PBEsol (partly with r2SCAN force constants) + T-matrix and Boltzmann transport gives a Na dopant on a B site in cubic boron monoarsenide (F-43m) (charge state -2, off-site Na (interstitial–vacancy-like), free-carrier scattering neglected, defect concentration 1×10²⁰ cm⁻³) (remark: the same calculation in r2SCAN missed its lab check on dopants that give free carriers; from a small supercell, whose images affect the defect strongly; rough, as a distortion around the defect is nearly unstable) a phonon thermal conductivity kph at 300 K for a Casimir length of 20 nm of 14.7 W m-1 K-1, a phonon thermal conductivity kph at 300 K for a Casimir length of 100 nm of 29.8 W m-1 K-1 and a phonon thermal conductivity kph at 300 K for a Casimir length of 1000 nm of 45.2 W m-1 K-1. r2SCAN + T-matrix and Boltzmann transport predicts that a P interstitial defect in bixbyite diindium trioxide (Ia-3) (1E20 defects/cc, defect charge +5, free-carrier scattering off) (remark: this method missed its lab check on dopants that give free carriers; the defect's scattering is probably a little low; rough, as an atom is too loosely held to be harmonic) has a phonon thermal conductivity kph at 300 K for a Casimir length of 20 nm of 2.52 W m-1 K-1, a phonon thermal conductivity kph at 300 K for a Casimir length of 100 nm of 3.10 W m-1 K-1 and a phonon thermal conductivity kph at 300 K for a Casimir length of 1000 nm of 4.02 W m-1 K-1. PBEsol (partly with r2SCAN force constants) + T-matrix and Boltzmann transport predicts that a Ti interstitial defect in 4H-carborundum (P6_3mc) (4H polytype, charge +2, 2 unpaired electrons, no free-carrier scattering, direction-averaged) (remark: the same calculation in r2SCAN missed its lab check on dopants that give free carriers; the defect's scattering is probably a little low; leaves out scattering by the defect's spin or reorientation; from a small supercell, whose images affect the defect strongly; the force constants are rough) has a 300 K lattice thermal conductivity at a defect density of 1E17 cm-3 of 424 W m-1 K-1, a κL at 300 K with 1 × 10¹⁸ defects/cm³ of 417 W m-1 K-1, a lattice thermal conductivity at 300 K for a defect concentration of 1 × 10¹⁹ cm⁻³ of 361 W m-1 K-1, a lattice thermal conductivity κL (300 K, 1e20 defects/cm³) of 204 W m-1 K-1 and a phonon thermal conductivity at 300 K and a defect density of 1 × 10²¹ cm⁻³ of 82.9 W m-1 K-1. r2SCAN + T-matrix and Boltzmann transport predicts that a Fe interstitial defect in B1 magnesium monoxide (charge state +3, 5 unpaired electrons, free-carrier scattering neglected, defect concentration 1 × 10²⁰ cm⁻³) (remark: this method missed its lab check on dopants that give free carriers; the defect's scattering is probably a little low; leaves out scattering by the defect's spin or reorientation) has a phonon thermal conductivity kph at 300 K for a Casimir length of 20 nm of 13.3 W m-1 K-1, a phonon thermal conductivity kph at 300 K for a Casimir length of 100 nm of 18.6 W m-1 K-1 and a phonon thermal conductivity kph at 300 K for a Casimir length of 1000 nm of 23.2 W m-1 K-1. r2SCAN + T-matrix and Boltzmann transport predicts that a vacant Te lattice site in zincblende zinc telluride (q = +2, no scattering by free electrons or holes) (remark: this method missed its lab check on dopants that give free carriers; the defect's scattering is probably a little low; a lower structure may have been missed; this charge state may not be the stable one) has a 300 K lattice thermal conductivity at a defect density of 1E17 cm-3 of 18.0 W m-1 K-1, a κL at 300 K with 1 × 10¹⁸ defects/cm³ of 17.5 W m-1 K-1, a lattice thermal conductivity at 300 K for a defect concentration of 1 × 10¹⁹ cm⁻³ of 14.1 W m-1 K-1, a lattice thermal conductivity κL (300 K, 1e20 defects/cm³) of 6.52 W m-1 K-1 and a phonon thermal conductivity at 300 K and a defect density of 1 × 10²¹ cm⁻³ of 2.13 W m-1 K-1. PBEsol (partly with r2SCAN force constants) + T-matrix and Boltzmann transport gives a Mn dopant on a Sn site in rutile tin(IV) oxide (P4_2/mnm) (neutral defect with 3 unpaired electrons, concentration 1 × 10²⁰ cm⁻³, directionally averaged) (remark: the same calculation in r2SCAN missed its lab check; leaves out scattering by the defect's spin or reorientation) a κL (300 K, defect mass perturbation only) of 34.9 W m-1 K-1 and a lattice thermal conductivity κL at 300 K including only the force-constant perturbation of the defect of 34.9 W m-1 K-1. r2SCAN + T-matrix and Boltzmann transport predicts that La on In's site in wurtzite InN (P63mc) (neutral, 1e20 defects/cm³, averaged over directions) (remark: this method missed its lab check) has a κL (300 K, defect mass perturbation only) of 108 W m-1 K-1 and a lattice thermal conductivity κL at 300 K including only the force-constant perturbation of the defect of 72.6 W m-1 K-1. PBEsol (partly with r2SCAN force constants) + T-matrix and Boltzmann transport predicts that a Co dopant on an In site in ZB indium monoarsenide (charge state -1, 3 unpaired electrons, free-carrier scattering neglected, defect concentration 1 × 10²⁰ cm⁻³) (remark: the same calculation in r2SCAN missed its lab check on dopants that give free carriers; the defect's scattering is probably a little low; leaves out scattering by the defect's spin or reorientation; the host's gap nearly or wholly closes in this functional) has a lattice thermal conductivity κL at 300 K including only the force-constant perturbation of the defect of 16.8 W m-1 K-1. PBEsol (partly with r2SCAN force constants) + T-matrix and Boltzmann transport predicts that a Be dopant on a Ga site in monoclinic gallium sesquioxide (1 × 10²⁰ defects per cm³ on tetrahedral gallium sites, each of charge +1, excluding scattering by free electrons and holes, mean over crystal directions) (remark: the same calculation in r2SCAN missed its lab check on dopants that give free carriers; the defect's scattering is probably a little low) has a phonon thermal conductivity kph at 300 K for a Casimir length of 20 nm of 4.82 W m-1 K-1, a phonon thermal conductivity kph at 300 K for a Casimir length of 100 nm of 7.27 W m-1 K-1 and a phonon thermal conductivity kph at 300 K for a Casimir length of 1000 nm of 10.6 W m-1 K-1. HSE06 (partly with r2SCAN force constants) + T-matrix and Boltzmann transport predicts that Er on Ga's site in ZnInGaO4 (R3m) (ordered model, neutral, 1e20 defects/cm³) (remark: the same calculation in r2SCAN missed its lab check; the real, disordered material conducts heat much less well) has a phonon thermal conductivity parallel to the c-axis at T = 300 K of 15.5 W m-1 K-1. r2SCAN + T-matrix and Boltzmann transport predicts that C on Be's site in wurtzite BeO (P63mc) (charge -2, C relaxed off the site, like an interstitial beside a vacancy, no free-carrier scattering, 1e20 defects/cm³) (remark: this method missed its lab check on dopants that give free carriers; the defect's scattering is probably a little low) has an in-plane (⊥ c) lattice thermal conductivity at 300 K of 121 W m-1 K-1 and a phonon thermal conductivity parallel to the c-axis at T = 300 K of 122 W m-1 K-1. HSE06 (partly with r2SCAN force constants) + T-matrix and Boltzmann transport predicts that a C interstitial defect in zincblende indium monophosphide (charge state 0, 2 unpaired spins, defect concentration 1e20 cm⁻³) (remark: the same calculation in r2SCAN missed its lab check; leaves out scattering by the defect's spin or reorientation; rough, as an atom is too loosely held to be harmonic) has a lattice thermal conductivity κL at 300 K with the defect modeled as a massless force-constant perturbation of 26.0 W m-1 K-1. HSE06 (partly with r2SCAN force constants) + T-matrix and Boltzmann transport gives a Ni interstitial defect in corundum (aluminum(III) oxide) (uncharged defects, mean over crystal directions) (remark: the same calculation in r2SCAN missed its lab check) a 300 K lattice thermal conductivity at a defect density of 1E17 cm-3 of 37.3 W m-1 K-1, a κL at 300 K with 1 × 10¹⁸ defects/cm³ of 37.0 W m-1 K-1, a lattice thermal conductivity at 300 K for a defect concentration of 1 × 10¹⁹ cm⁻³ of 34.7 W m-1 K-1, a lattice thermal conductivity κL (300 K, 1e20 defects/cm³) of 24.4 W m-1 K-1 and a phonon thermal conductivity at 300 K and a defect density of 1 × 10²¹ cm⁻³ of 9.61 W m-1 K-1. HSE06 (partly with r2SCAN force constants) + T-matrix and Boltzmann transport gives an Ag dopant on a Zn site in wurtzite zinc monoxide (P6_3mc) (defects of charge -1 at 1×10²⁰ cm⁻³, no scattering by free electrons or holes, mean over crystal directions) (remark: the same calculation in r2SCAN missed its lab check on dopants that give free carriers) a κL (300 K, defect mass perturbation only) of 47.7 W m-1 K-1. r2SCAN + T-matrix and Boltzmann transport predicts that a Fe interstitial defect in baddeleyite (zirconium(IV) oxide) (1 × 10^20 defects per cm^3, each with charge +3 and 3 unpaired electrons, no scattering by free carriers, mean over crystal directions) (remark: this method missed its lab check on dopants that give free carriers; the defect's scattering is probably a little low; leaves out scattering by the defect's spin or reorientation; the host's anharmonic force constants fit less well than usual) has a lattice thermal conductivity κL at 300 K with the defect modeled as a massless force-constant perturbation of 8.88 W m-1 K-1. PBEsol (partly with r2SCAN force constants) + T-matrix and Boltzmann transport gives an Al interstitial defect in c-elemental silicon (q = +2, 1 unpaired spin, defect density 1e20 cm⁻³, without phonon-carrier scattering) (remark: the same calculation in r2SCAN missed its lab check on dopants that give free carriers; leaves out scattering by the defect's spin or reorientation) a phonon thermal conductivity kph at 300 K for a Casimir length of 20 nm of 12.2 W m-1 K-1, a phonon thermal conductivity kph at 300 K for a Casimir length of 100 nm of 24.5 W m-1 K-1 and a phonon thermal conductivity kph at 300 K for a Casimir length of 1000 nm of 45.1 W m-1 K-1. HSE06 (partly with r2SCAN force constants) + T-matrix and Boltzmann transport gives a Cd dopant on a Si site in β-trisilicon tetranitride (P6_3/m) (defects of charge -2 at 1×10²⁰ cm⁻³, no scattering by free electrons or holes, mean over crystal directions) (remark: the same calculation in r2SCAN missed its lab check on dopants that give free carriers; the defect's scattering is probably a little low; this method makes the pure crystal's conductivity far too high) a lattice thermal conductivity κL at 300 K including only the force-constant perturbation of the defect of 75.5 W m-1 K-1. PBEsol (partly with r2SCAN force constants) + T-matrix and Boltzmann transport predicts that interstitial Co in wurtzite AlN (P63mc) (charge -1, no free-carrier scattering, 1e20 defects/cm³, averaged over directions) (remark: the same calculation in r2SCAN missed its lab check on dopants that give free carriers; the defect's scattering is probably a little low; from a small supercell, whose images affect the defect strongly) has a phonon thermal conductivity kph at 300 K for a Casimir length of 20 nm of 25.4 W m-1 K-1, a phonon thermal conductivity kph at 300 K for a Casimir length of 100 nm of 48.7 W m-1 K-1 and a phonon thermal conductivity kph at 300 K for a Casimir length of 1000 nm of 78.2 W m-1 K-1. HSE06 (partly with r2SCAN force constants) + T-matrix and Boltzmann transport gives Mg on Hf's site in monoclinic HfO2 (P21/c) (charge +1, 1 unpaired electron, no free-carrier scattering, 1e20 defects/cm³, averaged over directions) (remark: the same calculation in r2SCAN missed its lab check on dopants that give free carriers; leaves out scattering by the defect's spin or reorientation; the host's anharmonic force constants fit less well than usual) a κL (300 K, defect mass perturbation only) of 12.2 W m-1 K-1. PBEsol (partly with r2SCAN force constants) + T-matrix and Boltzmann transport predicts that P on Se's site in zinc-blende ZnSe (F-43m) (charge -1, no free-carrier scattering) (remark: the same calculation in r2SCAN missed its lab check on dopants that give free carriers; the defect's scattering is probably a little low) has a 300 K lattice thermal conductivity at a defect density of 1E17 cm-3 of 18.2 W m-1 K-1, a κL at 300 K with 1 × 10¹⁸ defects/cm³ of 18.1 W m-1 K-1, a lattice thermal conductivity at 300 K for a defect concentration of 1 × 10¹⁹ cm⁻³ of 17.9 W m-1 K-1, a lattice thermal conductivity κL (300 K, 1e20 defects/cm³) of 16.4 W m-1 K-1 and a phonon thermal conductivity at 300 K and a defect density of 1 × 10²¹ cm⁻³ of 11.2 W m-1 K-1. HSE06 (partly with r2SCAN force constants) + T-matrix and Boltzmann transport predicts that a Fe interstitial defect in boron nitride (F-43m) (q = +1, 1 unpaired spin, defect density 1e20 cm⁻³, without phonon-carrier scattering) (remark: the same calculation in r2SCAN missed its lab check on dopants that give free carriers; the defect's scattering is probably a little low; leaves out scattering by the defect's spin or reorientation; from a small supercell, whose images affect the defect strongly; rough, as a distortion around the defect is nearly unstable) has a phonon thermal conductivity kph at 300 K for a Casimir length of 20 nm of 48.4 W m-1 K-1, a phonon thermal conductivity kph at 300 K for a Casimir length of 100 nm of 93.6 W m-1 K-1 and a phonon thermal conductivity kph at 300 K for a Casimir length of 1000 nm of 129 W m-1 K-1. PBEsol (partly with r2SCAN force constants) + T-matrix and Boltzmann transport gives a F interstitial defect in carbon (Fd-3m) (1E20 defects/cc, defect charge -1, free-carrier scattering off) (remark: the same calculation in r2SCAN missed its lab check on dopants that give free carriers; may not be converged in the phonon mesh; from a small supercell, whose images affect the defect strongly; rough, as an atom is too loosely held to be harmonic) a phonon thermal conductivity kph at 300 K for a Casimir length of 20 nm of 66.2 W m-1 K-1, a phonon thermal conductivity kph at 300 K for a Casimir length of 100 nm of 198 W m-1 K-1 and a phonon thermal conductivity kph at 300 K for a Casimir length of 1000 nm of 495 W m-1 K-1. r2SCAN + T-matrix and Boltzmann transport gives a Co dopant on a Si site in zincblende GeSi (ordered cell, neutral defect with 1 unpaired spin) (remark: this method missed its lab check; leaves out scattering by the defect's spin or reorientation; rough, as it's largely extrapolated to long waves; rough, as its electronic state depends on the k-points; the real, disordered material conducts heat much less well) a phonon thermal conductivity at 300 K and a defect density of 1 × 10²¹ cm⁻³ of 9.12 W m-1 K-1. r2SCAN + T-matrix and Boltzmann transport predicts that a Ge dopant on an Al site in aluminium antimonide (F-43m) (charge state -1, off-site Ge (interstitial–vacancy-like), free-carrier scattering neglected, defect concentration 1×10²⁰ cm⁻³) (remark: this method missed its lab check on dopants that give free carriers) has a κL (300 K, defect mass perturbation only) of 47.5 W m-1 K-1. HSE06 (partly with r2SCAN force constants) + T-matrix and Boltzmann transport predicts that a C interstitial defect in 3C-gallium monophosphide (q = +1, 1 unpaired spin, defect density 1e20 cm⁻³, without phonon-carrier scattering) (remark: the same calculation in r2SCAN missed its lab check on dopants that give free carriers; the defect's scattering is probably a little low; leaves out scattering by the defect's spin or reorientation; from a small supercell, whose images affect the defect strongly) has a lattice thermal conductivity κL at 300 K with the defect modeled as a massless force-constant perturbation of 38.3 W m-1 K-1. HSE06 (partly with r2SCAN force constants) + T-matrix and Boltzmann transport predicts that Nb at a substitutional site in diamond-cubic germanium (Fd-3m) (uncharged, 1 unpaired e⁻, niobium relaxed to a quasi-interstitial position beside the vacated site) (remark: the same calculation in r2SCAN missed its lab check; leaves out scattering by the defect's spin or reorientation; rough, as it's largely extrapolated to long waves; rough, as its electronic state depends on the k-points) has a phonon thermal conductivity at 300 K and a defect density of 1 × 10²¹ cm⁻³ of 11.6 W m-1 K-1. HSE06 (partly with r2SCAN force constants) + T-matrix and Boltzmann transport predicts that interstitial P in wurtzite GaN (P63mc) (neutral, 1 unpaired electron, averaged over directions) (remark: the same calculation in r2SCAN missed its lab check; leaves out scattering by the defect's spin or reorientation; from a small supercell, whose images affect the defect strongly) has a 300 K lattice thermal conductivity at a defect density of 1E17 cm-3 of 238 W m-1 K-1, a κL at 300 K with 1 × 10¹⁸ defects/cm³ of 233 W m-1 K-1, a lattice thermal conductivity at 300 K for a defect concentration of 1 × 10¹⁹ cm⁻³ of 195 W m-1 K-1, a lattice thermal conductivity κL (300 K, 1e20 defects/cm³) of 102 W m-1 K-1 and a phonon thermal conductivity at 300 K and a defect density of 1 × 10²¹ cm⁻³ of 36.4 W m-1 K-1. PBEsol (partly with r2SCAN force constants) + T-matrix and Boltzmann transport gives an Y dopant on a Ga site in zincblende gallium(III) antimonide (F-43m) (neutral charge state, relaxed off-site Y, interstitial-vacancy-like configuration) (remark: the same calculation in r2SCAN missed its lab check; from a small supercell, whose images affect the defect strongly; the host's gap nearly or wholly closes in this functional) a 300 K lattice thermal conductivity at a defect density of 1E17 cm-3 of 29.6 W m-1 K-1, a κL at 300 K with 1 × 10¹⁸ defects/cm³ of 27.4 W m-1 K-1, a lattice thermal conductivity at 300 K for a defect concentration of 1 × 10¹⁹ cm⁻³ of 19.3 W m-1 K-1, a lattice thermal conductivity κL (300 K, 1e20 defects/cm³) of 9.31 W m-1 K-1 and a phonon thermal conductivity at 300 K and a defect density of 1 × 10²¹ cm⁻³ of 3.64 W m-1 K-1.